DFT results

PI$_3$ (phosphorus triiodide), freestanding sheet / PW91 / ionisation energy 5.82 eV